Formula; Symmetry; Case; Method; Remark; Result
TiSi2; Fddd, orthorhombic; Ta-for-Si substitution (TaSi), with a the shortest axis and c the longest; DFT-r2SCAN; not checked against measurements; "formation energy relative to the most stable Ta site in the extreme Ti-rich limit, where a native defect has zero formation energy 0.59 eV; formation energy relative to the most stable Ta site in the extreme Si-rich limit, where a native defect has zero formation energy 6.07 eV; formation energy relative to the most stable Ta site, at the midpoint of the chemical potential range 3.33 eV"
amorphous HfO2/amorphous SiO2 stack sandwiched between TiN(001) electrodes with 1.7 additional oxygen atoms/nm²; -; "N atom (bonded to 5 Ti at 2.11 to 2.17 Å and 1 Hf at 2.19 Å; in the electrode's outer plane against the amorphous HfO2) in a stack"; PBEsol ΔSCF on r2SCAN geometries; "atoms' shifts narrowly missed their lab check; one small model of the interface"; "N 1s core-level binding energy referenced to E_F and calibrated against one experimental peak 397.43 eV; N 1s core-level shift (CLS) with respect to the mean line inside the electrode 0.03 eV; initial-state ΔBE(N 1s) vs. mean line in the electrode interior -0.07 eV; final-state relaxation contribution to the N 1s binding-energy shift with respect to the average line inside the electrode 0.10 eV"
IrAl; Pm-3m; randomly placed Cu atoms on Al sites, 11.8 per 100 lattice sites, or 24% of the Al sites; DFT-PBEsol; -; "density ρ 14.3 g/cm^3; volumetric strain with respect to the ideal crystal with an equal number of sites (error bar of at least 0.5 percentage points) -1.2 %"
amorphous SiO2 with 4.1 Si-CH3 groups/nm²; -; "surface Si atom (bonded to 3 O, and to C of the adsorbate; 1.9 Å below the adsorbate-free surface's top heavy atom) beside reacted C2H4 (turned into C3H7 (with CH3 from the slab, on Si)), coverage 0.69 per nm²"; r2SCAN on r2SCAN+rVV10 geometries; "one small patch, and a learned potential made the glass; other products may be lower"; "net Bader charge of the silicon atom in the ground state 3.12 e; Bader atomic charge q(Si) in the core-hole final state, hole charge counted 2.96 e"
splitting of chemisorbed MoOI4 into adsorbed MoI4 and an oxygen adatom on Si-terminated MoSi2(112) with the tetragonal structure; -; -; r2SCAN+rVV10//rev-vdW-DF2; "the same calculation in rev-vdW-DF2 missed its lab check; the surface itself rearranges; an earlier saddle may be higher"; activation energy (E_a) relative to the adsorbed reactant state 0.33 eV
atomic B adsorbed on Ni(111); -; -; r2SCAN+rVV10//rev-vdW-DF2; the same calculation in rev-vdW-DF2 missed its lab check; energy of formation from BH3(g) and H2(g) -0.49 eV
beta-Si3N4; -; Rh-for-Si substitution (RhSi), in its lowest form at each charge; DFT-r2SCAN; not checked against measurements; "relaxation volume (charge state +1, electron reservoir at the VBM) 5.9 Å³; relaxation volume of the defect with charge +1, electron chemical potential at the CBM 8.2 Å³; dE_f/dε_∥ ((001) biaxial strain, tension positive, charge state +1, E_F = E_VBM) -117 meV/%; strain derivative of the defect formation energy for uniaxial stress along [100] (tensile strain positive), charge state +1, E_F at the VBM, minimum over defect orientations -82 meV/%; strain coefficient of the formation energy (tension positive) for uniaxial loading along [100] with free lateral relaxation, most positive over orientations, charge +1, Fermi level at E_V 2 meV/%"
gaseous Ta(O)Me3; -; name: trimethyloxotantalum; B2GP-PLYP-D3(BJ)//ωB97X-D3(BJ); not checked against measurements; "vertical ionization potential 10.08 eV; adiabatic IP 9.44 eV; adiabatic electron affinity EA_ad 0.10 eV; vertical detachment energy of the anion 0.71 eV"
HfO2; Pca21; Cr migration by the interstitial mechanism, path: the lowest for long-range travel along one line, charge +3; DFT-PBEsol; "the supercell may bias an open shell's anisotropy; not checked against measurements"; "lowest eigenvalue of the saddle-point elastic dipole tensor relative to the orientation-averaged ground state (positive for lattice expansion) -14.2 eV; intermediate principal value of the saddle-point elastic dipole tensor relative to the orientation-averaged ground state (positive = expansive) -9.9 eV; largest principal value of the saddle-point elastic dipole tensor relative to the orientationally averaged ground-state dipole tensor (positive for lattice expansion) 10.6 eV"
boron at the [1-10] tilt Σ3 (112) symmetric coincidence-site-lattice grain boundary in BCC Mo; -; one solute atom per 0.73 nm²; DFT-PBEsol; the same calculation in r2SCAN missed its lab check; E_seg at the most stable segregation site, relative to an interstitial site in bulk Mo (negative if bound) -1.29 eV
gas-phase dissociation RhCp(CO)(NMe3) → RhCp(CO) + NMe3; -; -; PBE0-D3(BJ)//ωB97X-D3(BJ); "not checked against measurements; a ground state's spin is unsure"; BDE at 0 K 1.41 eV
free-standing (001)-cut slab of Pbca TiO2 (brookite) containing 6 layers of metal atoms; -; indexed on a 9.2 × 5.4 × 5.1 Å cell, in-plane lattice relaxed, with areas as cut, bare; r2SCAN on r2SCAN+rVV10 geometries; not checked against measurements; "surface energy (mean of both faces) 1.13 J m⁻²; magnitude of the vacuum-level offset between the two faces 0.00 eV"
Si-terminated PtSi(011) slab (axes b < a < c) carrying adsorbed SiF2I2; -; -; r2SCAN+rVV10//rev-vdW-DF2; the same calculation in rev-vdW-DF2 missed its lab check on binding energies; "harmonic Gibbs free energy of adsorption at 10 Pa and 200 °C 0.77 eV; harmonic Gibbs free energy of adsorption at 10 Pa and 300 °C 1.03 eV; harmonic Gibbs free energy of adsorption at 10 Pa and 400 °C 1.29 eV"
2H-WS2; P63/mmc; K on W's site, with the pure elements as reservoirs; DFT-HSE06; "not converged with the cell's size; a lower state may be missing; a hybrid suits this metal reservoir poorly; not checked against measurements"; ΔE_f(q = -2) with the Fermi energy at the VBM 8.93 eV
supported W_3 cluster on a single layer of MoSe2; -; unreacted with the surface; rev-vdW-DF2; "the same calculation in r2SCAN+rVV10 missed its lab check; rests on an intact structure that is metastable against reacting with the surface; the flat form isn't level"; energy of the heaped or upright form less the flat-lying form 0.08 eV
ZrO2:Ca (3.12 cat%) in the monoclinic P21/c phase with compensating V_O on 1.56% of sites; -; clamped to the polar phase's (001) plane at +2% biaxial strain, in its own lowest orientation, one quasi-random Zr31CaO63 cell; HSE06 on r2SCAN+rVV10 geometries; not checked against measurements; "top of the occupied states relative to that of the polar orthorhombic Pca2_1 film, anion-aligned 0.04 eV; ΔE_CBM vs polar Pca21 film (anion alignment) 0.27 eV"
first transition state in the aqueous cleavage of the Si-Si bond of SiH(OH)-Si on an edge of a ten-atom cage cut from silicon and capped with H, as on a (100) face (a cluster model of silicon) by OH⁻; -; "3 further explicit waters, etchant at 1 mol/L, associative path; at this point: Si-O forms and H transfer"; ωB97M-V/SMD//B3LYP-D4; -; "Si-Si Wiberg bond order (bond to the leaving group) 0.93; intrinsic atomic orbital (IAO) charge on the Si center 0.76 e; charge of the departing Si atom in the intrinsic atomic orbital basis 0.00 e; bond order (Wiberg) of the nascent Si–O bond 0.12"
the gas-phase reaction MoOI2 → MoI2 + O; -; -; ωB97M(2)//PBE0-D3(BJ); not checked against measurements; enthalpy change for the reaction at 298 K 670.6 kJ/mol
zinc-blende GaAs; F-43m; Ru on Ga's site, net spin 0 μB at charge +1 and 1 μB at charge 0; HISS; such values missed their lab check; "vertical optical emission energy, conduction band to defect, charge +1 before capture 0.91 eV; vertical optical ionization energy, electron to the conduction band, initial charge state 0 1.29 eV; vertical PL energy, valence band hole captured by the defect at q = 0 0.42 eV; vertical hole photoionization energy of the defect in charge state +1 0.81 eV"
perovskite BaTiO3 with 5 Ca for Ba in 8 formula units; -; one quasi-random cell, stress-free, space group Pmm2, pseudocubic axes a ≤ b ≤ c; DFT-PBEsol; "not checked against measurements; the perovskite cell's tilts and polarity may come from its cation order; the cell is polar, so this may be a frozen ferroelectric's response; includes local shifts around the defects"; ionic polarisation (point-charge model, formal valences) 37.2 μC cm⁻²
BN; F-43m; in tension along [111], other stresses relaxed; DFT-r2SCAN; -; "strain energy at 1% tensile strain 1.8 meV per atom; strain energy at 2.5% tensile strain 10.7 meV per atom; strain energy at 5% tensile strain 39.9 meV per atom; strain energy at 7.5% tensile strain 82.7 meV per atom; strain energy at 8.8% tensile strain 107.3 meV per atom; strain energy at 9.5% tensile strain 123.2 meV per atom"
the reaction CH2NH* → CH2N* + H* on Si-terminated MnP-type RhSi(011) (axes b < a < c); -; -; optB88-vdW//rev-vdW-DF2; not checked against measurements; ΔE_r (each adsorbed species calculated separately) 0.25 eV
a-Ta2O5 (4.7 OH/nm²); -; "reaction C6H6N* + H2O → aniline + OH* at a full inhibitor layer of aniline (bound by aniline + OH* → C6H6N* + H2O; 3.9 per nm²), 1.27 nm² cell"; r2SCAN+rVV10; "one patch of a glass that a learned potential made; the slab has a lower form"; "q_Bader of the reacting Ta atom at the transition state 3.02 e; q_Bader of the reacting N atom at the transition state -1.32 e; q_Bader of the reacting C atom at the transition state 0.37 e; q_Bader of the reacting O atom at the transition state -1.26 e; q_Bader of the reacting H atom at the transition state 0.59 e"
clean W(110); -; adsorbed product of the step Ti(NMe2)4 → Ti(NMe2)3* + NMe2*, coverage 0.88 per nm²; r2SCAN on r2SCAN+rVV10 geometries; the product may have lower forms; work function after adsorption 3.22 eV
aqueous GeF3-H + HF2⁻ reaction (Ge-H bond broken); -; 3 further explicit waters, etchant at 1 mol/L, associative path; ωB97M-V/SMD//B3LYP-D4; "this method missed its lab check; no saddle was found, so a constrained structure stands in for it"; electronic energy of the Ge–F bond-forming first transition state with respect to the separated reactants -19.2 kJ/mol
formation of GeH3(OH) and GeF(OH)2(OGeH3) from HF and Ge(OH)2(OGeH3)2 in aqueous solution; -; undissociated molecules at 1 mol/L in pure water, no explicit solvent; DLPNO-CCSD(T)/CBS//B3LYP-D4 plus ωB97M-V/SMD solvation; "checked against only a few measurements; the continuum hydrates HF too weakly"; reaction Gibbs energy Δ_rG at 25 °C -19.5 kJ/mol
one fluorine atom introduced into the amorphous Ta36Si14N50 structure; -; in one cell, at the most stable site, with nearby atoms Si 1.70, Ta 2.20, N 2.45 Å away, without zero-point energy; PBEsol on rescaled r2SCAN geometries; "not checked against measurements; a cell of the glass isn't fully settled; a learned potential made the glass"; lowest site solution energy per atom referenced to gaseous F2 -3.55 eV
clean Ru(0001); -; "methoxo(methyl)bis(methylcyclopentadienyl)hafnium adsorbed on a full inhibitor layer of pyridine (bound by pyridine → pyridine*; 2.5 per nm²), 1.57 nm² cell, gas at 10 Pa"; transition-state theory on r2SCAN+rVV10; "not checked against measurements; with estimated vibrations"; log10(θ) at adsorption-desorption equilibrium for the intact molecule, 250 °C, reactions ignored -6.9
Si4O5N2 layer on the (001) surface of silicon; -; "Si atom (bonded to 1 O at 1.70 Å and 2 Si at 2.44 to 2.46 Å; 1.3 Å from the defect's centre; 1.7 Å into the Si from the interface) at a Si vacancy (charge 0; 0.6 Å into the Si from the interface) in a stack"; HSE06 ΔSCF; "atoms' shifts narrowly missed their lab check; one small model of the interface; atoms move off their sites; the frozen core made Si's shifts 12% too large in test molecules"; BE(Si 2p) − mean BE(Si 2p inside defect-free Si) 1.53 eV
near-interface Si dangling bond with three O back-bonds at SiO2/Si-strained Si0.75Ge0.25(110); -; 4.3 Å into the amorphous SiO2 from interface 2, total charge +1, reaction: Si-H + H on an anion → bare Si + H2; DFT-HSE06; "one path at one site in one model; this method missed its lab check"; "initial-state energy relative to an isolated neutral dangling bond, gas-phase H2 and a hole at the valence-band maximum of Si0.75Ge0.25 -1.06 eV; E_TS relative to isolated DB⁰ + H2(g) + h⁺ at the Si0.75Ge0.25 VBM -0.12 eV; product-state energy referenced to the neutral dangling bond alone, gaseous H2 and a hole at the valence band edge of Si0.75Ge0.25 -0.30 eV"
magnesium- and silicon-codoped wurtzite Al0.75Sc0.25N, with 8.33% and 8.33% of cation sites occupied, respectively; -; stress-free, one quasi-random Al28Sc12Si4Mg4N48 cell; DFT (LDA); -; "static dielectric tensor component ε_11 = ε_22 at constant strain (3 ∥ c) 9.60; static dielectric constant parallel to c at constant strain, ε_∥^S 13.26"
YAG (Al5Y3O12); -; Zr-for-Al substitution (ZrAl), on the 16a site with 6 O neighbours at a mean 1.92 Å; DD-RSH-CAM; "a lower state may be missing; a charge may not be stable; this method missed its lab check on levels"; "no-phonon line energy for hole trapping by the defect in charge state 0 7.13 eV; E_rel (h⁺ capture at q = 0) 1.31 eV; mean phonon energy ħω for hole capture at q = 0 65 meV; Huang–Rhys factor S (lower bound, hole capture, q = 0) 20.3; crossing-point barrier for nonradiative multiphonon hole capture by the center in charge state 0 6.44 eV; photoluminescence peak energy for radiative recombination of a valence-band hole with the defect in charge state 0 5.81 eV"